Relaxed structures from a DFT study of AlI adsorbed on Al/Rh-terminated RhAl(110) precovered with 8.9 O per nm²

They can include metastable forms and reference structures, such as a clean host or a free molecule. Learned potentials proposed many of the starting structures, and made any amorphous part.

A slab (Al33IO9Rh32), relaxed in rev-vdW-DF2 with the first 32 atoms held:
75
Lattice="10.3569 0 0 -3.4523 9.7646 0 0 0 25" pbc="T T F"
Rh 0.863 1.221 6
Al 3.452 1.221 6
Rh 6.042 1.221 6
Al 8.631 1.221 6
Al 0 3.662 6
Rh 2.589 3.662 6
Al 5.178 3.662 6
Rh 7.768 3.662 6
Rh -0.863 6.103 6
Al 1.726 6.103 6
Rh 4.315 6.103 6
Al 6.905 6.103 6
Al -1.726 8.544 6
Rh 0.863 8.544 6
Al 3.452 8.544 6
Rh 6.042 8.544 6
Al 0 0 8.114
Rh 2.589 0 8.114
Al 5.178 0 8.114
Rh 7.768 0 8.114
Rh -0.863 2.441 8.114
Al 1.726 2.441 8.114
Rh 4.315 2.441 8.114
Al 6.905 2.441 8.114
Al -1.726 4.882 8.114
Rh 0.863 4.882 8.114
Al 3.452 4.882 8.114
Rh 6.042 4.882 8.114
Rh -2.589 7.324 8.114
Al 0 7.324 8.114
Rh 2.589 7.324 8.114
Al 5.179 7.324 8.114
Rh 6.059 1.245 10.134
Rh 0.853 8.529 10.139
Al 3.508 1.211 10.192
Al 0.005 3.624 10.232
Rh 2.613 3.638 10.231
Al 5.186 3.676 10.236
Rh 7.765 3.703 10.202
Rh -0.891 6.097 10.206
Al 1.72 6.063 10.189
Rh 4.284 6.108 10.181
Al 6.889 6.116 10.211
Al -1.72 8.523 10.228
Al 3.466 8.558 10.222
Rh 6.03 8.555 10.175
Rh 0.901 1.178 10.265
Al 8.652 1.208 10.252
Rh 2.495 7.339 12.071
Rh -0.699 9.716 12.12
Rh 7.516 0.125 12.191
Rh 4.451 2.346 12.158
Rh -0.808 2.356 12.212
Rh 0.896 4.846 12.155
Rh 5.979 4.994 12.17
Rh 7.693 7.358 12.163
Al 6.89 2.532 12.437
Al 1.721 2.5 12.479
Al -0.129 7.247 12.529
Al 8.549 4.907 12.622
Al 3.4 4.867 12.718
Al 0.224 0.187 12.891
O 0.937 8.383 13.375
O 8.052 3.414 13.475
O -0.543 5.808 13.504
O 4.517 6.049 13.539
Al 4.825 7.796 13.559
O 6.486 8.425 13.595
O 2.986 3.31 13.681
O 1.679 1.074 13.763
Al 2.1 9.634 13.83
O 3.682 8.934 14.29
O 4.636 1.153 14.529
Al 3.061 1.83 14.805
I 2.289 2.218 17.126

A slab (Al33IO9Rh32), relaxed in rev-vdW-DF2 with the first 32 atoms held:
75
Lattice="10.3569 0 0 -3.4523 9.7646 0 0 0 25" pbc="T T F"
Rh 0.863 1.221 6
Al 3.452 1.221 6
Rh 6.042 1.221 6
Al 8.631 1.221 6
Al 0 3.662 6
Rh 2.589 3.662 6
Al 5.178 3.662 6
Rh 7.768 3.662 6
Rh -0.863 6.103 6
Al 1.726 6.103 6
Rh 4.315 6.103 6
Al 6.905 6.103 6
Al -1.726 8.544 6
Rh 0.863 8.544 6
Al 3.452 8.544 6
Rh 6.042 8.544 6
Al 0 0 8.114
Rh 2.589 0 8.114
Al 5.178 0 8.114
Rh 7.768 0 8.114
Rh -0.863 2.441 8.114
Al 1.726 2.441 8.114
Rh 4.315 2.441 8.114
Al 6.905 2.441 8.114
Al -1.726 4.882 8.114
Rh 0.863 4.882 8.114
Al 3.452 4.882 8.114
Rh 6.042 4.882 8.114
Rh -2.589 7.324 8.114
Al 0 7.324 8.114
Rh 2.589 7.324 8.114
Al 5.179 7.324 8.114
Rh 6.059 1.245 10.133
Rh 0.853 8.529 10.139
Al 3.508 1.212 10.191
Al 0.004 3.624 10.232
Rh 2.612 3.638 10.231
Al 5.186 3.677 10.236
Rh 7.765 3.703 10.202
Rh -0.891 6.097 10.206
Al 1.72 6.063 10.189
Rh 4.283 6.109 10.181
Al 6.889 6.116 10.211
Al -1.72 8.523 10.228
Al 3.466 8.558 10.222
Rh 6.03 8.556 10.175
Rh 0.901 1.178 10.265
Al 8.652 1.208 10.252
Rh 2.493 7.341 12.071
Rh -0.699 9.716 12.12
Rh 7.513 0.127 12.191
Rh 4.452 2.345 12.157
Rh -0.807 2.357 12.212
Rh 0.896 4.846 12.155
Rh 5.979 4.994 12.17
Rh 7.692 7.359 12.163
Al 6.89 2.533 12.439
Al 1.722 2.5 12.48
Al -0.131 7.247 12.529
Al 8.549 4.908 12.622
Al 3.4 4.867 12.718
Al 0.224 0.188 12.891
O 0.937 8.383 13.374
O 8.054 3.414 13.475
O -0.542 5.808 13.504
O 4.516 6.049 13.539
Al 4.824 7.797 13.56
O 6.484 8.426 13.593
O 2.988 3.31 13.68
O 1.679 1.075 13.763
Al 2.098 9.636 13.831
O 3.68 8.935 14.288
O 4.633 1.149 14.539
Al 3.059 1.831 14.806
I 2.278 2.231 17.122

A slab (Al33IO9Rh32), relaxed in rev-vdW-DF2 with the first 32 atoms held:
75
Lattice="10.3569 0 0 -3.4523 9.7646 0 0 0 25" pbc="T T F"
Rh 0.863 1.221 6
Al 3.452 1.221 6
Rh 6.042 1.221 6
Al 8.631 1.221 6
Al 0 3.662 6
Rh 2.589 3.662 6
Al 5.178 3.662 6
Rh 7.768 3.662 6
Rh -0.863 6.103 6
Al 1.726 6.103 6
Rh 4.315 6.103 6
Al 6.905 6.103 6
Al -1.726 8.544 6
Rh 0.863 8.544 6
Al 3.452 8.544 6
Rh 6.042 8.544 6
Al 0 0 8.114
Rh 2.589 0 8.114
Al 5.178 0 8.114
Rh 7.768 0 8.114
Rh -0.863 2.441 8.114
Al 1.726 2.441 8.114
Rh 4.315 2.441 8.114
Al 6.905 2.441 8.114
Al -1.726 4.882 8.114
Rh 0.863 4.882 8.114
Al 3.452 4.882 8.114
Rh 6.042 4.882 8.114
Rh -2.589 7.324 8.114
Al 0 7.324 8.114
Rh 2.589 7.324 8.114
Al 5.179 7.324 8.114
Rh 0.872 1.205 10.173
Al 3.451 1.183 10.186
Rh 6.032 1.232 10.171
Al 8.635 1.233 10.237
Al 0 3.662 10.233
Al 5.178 3.662 10.164
Rh -0.872 6.119 10.172
Al 1.722 6.091 10.237
Rh 4.325 6.092 10.171
Al 6.906 6.141 10.186
Al -1.726 8.544 10.23
Rh 0.83 8.536 10.181
Al 3.452 8.544 10.176
Rh 6.075 8.552 10.181
Rh 2.59 3.634 10.255
Rh 7.767 3.69 10.255
Rh 2.584 0.032 12.134
Rh 4.364 2.407 12.069
Rh 5.993 4.917 12.069
Rh 2.635 7.347 12.127
Rh 7.773 7.292 12.134
Rh 4.27 9.741 12.127
Rh -0.848 2.466 12.22
Rh 0.848 4.858 12.22
Al 6.994 2.295 12.639
Al 3.362 5.029 12.64
Al 0.072 7.422 12.663
Al 6.833 9.669 12.665
Al 1.877 2.622 12.773
Al 8.48 4.703 12.772
O 0.856 1.286 13.409
O -0.857 6.04 13.407
Al 4.755 7.447 13.628
O 6.349 8.215 13.629
O 0.555 8.874 13.629
Al 2.149 9.642 13.629
O 3.335 3.454 13.711
O 7.021 3.87 13.711
O 5.62 1.708 13.825
O 4.736 5.617 13.826
O 3.453 8.546 14.222
Al 5.179 3.661 14.405
I 5.179 3.66 16.89

A slab (Al33IO9Rh32), relaxed in rev-vdW-DF2 with the first 32 atoms held:
75
Lattice="10.3569 0 0 -3.4523 9.7646 0 0 0 25" pbc="T T F"
Rh 0.863 1.221 6
Al 3.452 1.221 6
Rh 6.042 1.221 6
Al 8.631 1.221 6
Al 0 3.662 6
Rh 2.589 3.662 6
Al 5.178 3.662 6
Rh 7.768 3.662 6
Rh -0.863 6.103 6
Al 1.726 6.103 6
Rh 4.315 6.103 6
Al 6.905 6.103 6
Al -1.726 8.544 6
Rh 0.863 8.544 6
Al 3.452 8.544 6
Rh 6.042 8.544 6
Al 0 0 8.114
Rh 2.589 0 8.114
Al 5.178 0 8.114
Rh 7.768 0 8.114
Rh -0.863 2.441 8.114
Al 1.726 2.441 8.114
Rh 4.315 2.441 8.114
Al 6.905 2.441 8.114
Al -1.726 4.882 8.114
Rh 0.863 4.882 8.114
Al 3.452 4.882 8.114
Rh 6.042 4.882 8.114
Rh -2.589 7.324 8.114
Al 0 7.324 8.114
Rh 2.589 7.324 8.114
Al 5.179 7.324 8.114
Rh 0.89 1.227 10.25
Al 3.49 1.236 10.178
Rh 6.042 1.247 10.173
Al 8.651 1.244 10.224
Al 0.002 3.663 10.233
Rh 2.611 3.659 10.178
Al 5.18 3.66 10.232
Rh 7.747 3.67 10.175
Al 1.716 6.085 10.232
Rh 4.322 6.066 10.185
Al 6.872 6.097 10.202
Al -1.74 8.536 10.167
Rh 0.845 8.548 10.162
Al 3.452 8.537 10.18
Rh 6.041 8.547 10.174
Rh -0.893 6.099 10.269
Rh 7.723 0.026 12.1
Rh 4.3 2.411 12.13
Rh 6.065 4.886 12.144
Rh 2.593 7.365 12.12
Rh 7.685 7.382 12.093
Rh -0.813 9.735 12.054
Rh -0.825 2.454 12.219
Rh 0.825 4.861 12.222
Al 6.874 2.436 12.636
Al 0.16 7.306 12.572
Al 10.175 0.037 12.693
Al 3.482 4.915 12.654
Al 1.594 2.199 12.802
Al -1.607 5.141 12.804
O 2.519 3.586 13.434
O 7.839 3.745 13.451
O 5.772 1.355 13.581
Al 2.039 9.378 13.627
O 4.7 5.76 13.679
O -1.279 6.835 13.739
Al 4.747 7.518 13.65
O 6.337 8.296 13.652
O 1.324 0.479 13.762
O 0.331 8.819 13.858
O 3.327 8.356 14.301
Al -1.408 8.61 14.481
I -1.794 8.529 16.923

A slab (Al32O9Rh32), relaxed in rev-vdW-DF2 with the first 32 atoms held:
73
Lattice="10.3569 0 0 -3.4523 9.7646 0 0 0 25" pbc="T T F"
Rh 0.863 1.221 6
Al 3.452 1.221 6
Rh 6.042 1.221 6
Al 8.631 1.221 6
Al 0 3.662 6
Rh 2.589 3.662 6
Al 5.178 3.662 6
Rh 7.768 3.662 6
Rh -0.863 6.103 6
Al 1.726 6.103 6
Rh 4.315 6.103 6
Al 6.905 6.103 6
Al -1.726 8.544 6
Rh 0.863 8.544 6
Al 3.452 8.544 6
Rh 6.042 8.544 6
Al 0 0 8.114
Rh 2.589 0 8.114
Al 5.178 0 8.114
Rh 7.768 0 8.114
Rh -0.863 2.441 8.114
Al 1.726 2.441 8.114
Rh 4.315 2.441 8.114
Al 6.905 2.441 8.114
Al -1.726 4.882 8.114
Rh 0.863 4.882 8.114
Al 3.452 4.882 8.114
Rh 6.042 4.882 8.114
Rh -2.589 7.324 8.114
Al 0 7.324 8.114
Rh 2.589 7.324 8.114
Al 5.179 7.324 8.114
Rh 0.875 1.206 10.24
Al 3.473 1.219 10.216
Al 8.64 1.22 10.2
Rh 6.029 1.257 10.191
Al 0.001 3.638 10.209
Rh 2.586 3.657 10.189
Al 5.177 3.672 10.231
Rh 7.752 3.683 10.195
Rh -0.868 6.091 10.222
Al 1.723 6.096 10.185
Rh 4.301 6.105 10.194
Al 6.899 6.105 10.212
Al -1.714 8.53 10.229
Rh 0.844 8.545 10.155
Rh 6.069 8.54 10.164
Al 3.466 8.562 10.195
Rh 7.773 0.008 12.12
Rh 9.455 2.433 12.149
Rh 4.268 2.474 12.147
Rh 0.876 4.875 12.123
Rh 2.532 7.375 12.076
Rh -0.811 9.753 12.126
Rh 6.02 4.938 12.151
Rh 7.732 7.311 12.154
Al 1.65 2.414 12.608
Al 8.614 4.913 12.606
Al 3.463 5.005 12.588
Al -0.052 7.318 12.585
Al 10.337 0.016 12.735
Al 6.794 2.348 12.652
O 7.939 3.477 13.44
O 2.523 3.739 13.441
O -0.592 5.909 13.544
O 0.812 8.607 13.478
O 1.229 0.98 13.578
O 4.608 5.952 13.599
Al 4.844 7.688 13.646
O 6.508 8.261 13.637
O 5.558 1.581 13.716
Al 2.242 9.598 13.669
O 3.682 8.821 14.331
